Q: What does ωB97M-V/SMD//B3LYP-D4 give for TS3 for Ge–O bond cleavage in Ge(OH)-OGeOH (GeO cluster model) by aqueous HF₂⁻ (3 further explicit waters, etchant at 1 mol/L, associative path; at this point: 2 Ge-O bonds form and Ge-O breaks)?
A: The intrinsic atomic orbital charge on the central Ge is 1.04 e and the intrinsic atomic orbital charge on the leaving O is -0.85 e.